## Ti3C (titanium carbide) (Immm)
DFT-PBEsol results
lowest optical-branch frequency at the BZ center (negative for an imaginary mode): 176.6 cm^-1

## Sr3BaSbBr5 (Imm2)
DFT-r2SCAN results
lowest optical-branch frequency at the BZ center (negative for an imaginary mode): 38.09 cm^-1
relative permittivity εr (electronic contribution, averaged over directions): 3.859
zero-frequency electronic refractive index (directional average): 1.964

## Sn2PtSe6 (tin platinum selenide) (P-31m)
DFT (LDA) results
lowest optical-branch frequency at the BZ center (negative for an imaginary mode): 49.66 cm^-1

## LaZnAs (lanthanum zinc arsenide) (P63/mmc)
PET-MAD-S 1.6 (machine-learned potential) results
lowest optical-branch frequency at the BZ center (negative for an imaginary mode): -41.20 cm^-1